Computed values

Al2Ba3N4 (C2/c) by DFT (r2SCAN) => elastic stiffness C44 57.8 GPa, elastic stiffness C55 37.1 GPa, elastic stiffness C66 40.5 GPa, elastic stiffness C15 -21.7 GPa, elastic stiffness C25 8.2 GPa, elastic stiffness C35 0.0 GPa